First-principles data

Ag₃CuAl₂ in Amm2
functional: AM05
remark: doubtful: it includes the strain energy of another functional's geometry
heat of formation: -0.09 eV per atom

Mn5Ge in P-62m
functional: DFT-PBEsol
heat of formation: -0.07 eV per atom

IrSb in Fm-3m
functional: DFT-r2SCAN
heat of formation: 0.18 eV per atom

GdY₃Lu₄O₁₂ in Pm
functional: DFT-HSE06
remark: doubtful: it includes the strain energy of another functional's geometry
heat of formation: -3.61 eV per atom

HfZrVS₆ in P3m1
functional: PET-OMat-S+D3(BJ) (machine-learned potential)
heat of formation: -1.38 eV per atom

Mg₃YLu₂Pd₂Au in Amm2
functional: vdW-DF-C09
remark: doubtful: it includes the strain energy of another functional's geometry
heat of formation: -0.65 eV per atom

RuBi₂ in Fm3̄m
functional: DFT-HSE06
heat of formation: 0.13 eV per atom

Ti3N in P6322
functional: MACE-MPA-0 (machine-learned potential)
heat of formation: -0.99 eV per atom

Zr₂TeSe in P6̄m2
functional: BEEF-vdW
heat of formation: -0.99 eV per atom

Y2H2FBr3 in P3m1
functional: PET-MAD-S 1.6+D3(BJ) (machine-learned potential)
heat of formation: -2.18 eV per atom

ZnCu₂Al₂Se₆ in P1
functional: DFT-PBEsol
heat of formation: -0.49 eV per atom

PbSiCSn in Pmm2
functional: PET-OMat-S (machine-learned potential)
heat of formation: 0.65 eV per atom

CaLuSi₂ in Amm2
functional: MS-B86bl
remark: doubtful: it includes the strain energy of another functional's geometry
heat of formation: -0.55 eV per atom

Cu₂MgSnS₃Se in Cc
functional: DFT-r2SCAN
heat of formation: -0.63 eV per atom

Pb₃SnCd₂S₆ in P3̄m1
functional: DFT-r2SCAN
heat of formation: -0.63 eV per atom

Cu₂CdSnTe₄ in P1
functional: PET-OMAD-S (machine-learned potential)
heat of formation: -0.11 eV per atom

WMo₂S₂Se₄ in P3m1
functional: r²SCAN+D3(BJ)
heat of formation: -0.81 eV per atom

Nb3Ir2 in P4/mmm
functional: LAK
remark: doubtful: it includes the strain energy of another functional's geometry
heat of formation: -0.43 eV per atom

BaAu₂As₂ in P2₁/m
functional: r²SCAN+rVV10
remark: doubtful: it includes the strain energy of another functional's geometry
heat of formation: -0.64 eV per atom

Au₅Al₃ in Cmmm
functional: DFT-HSE06
remark: doubtful: it includes the strain energy of another functional's geometry
heat of formation: -0.27 eV per atom

RhAgCu5Al in Pmm2
functional: DFT-r2SCAN
heat of formation: -0.02 eV per atom

Cu₂Zn₃Ga₃ in R32
functional: DFT-r2SCAN
heat of formation: 0.02 eV per atom

WCo₄Al₃ in I4/mmm
functional: DFT-PBEsol
heat of formation: -0.42 eV per atom

Ag2InAsS4 in Ama2
functional: mBEEF
remark: doubtful: it includes the strain energy of another functional's geometry
heat of formation: -0.27 eV per atom